formula  space group  functional  bulk elastic modulus [GPa]
SSeW  P-3m1  r²SCAN+D4  54